DFT (r2SCAN) predicts that tetragonal ordered Ba1.5Sr0.5Hg (P4/mmm, No. 123) has an energy of formation of -0.41 eV/atom.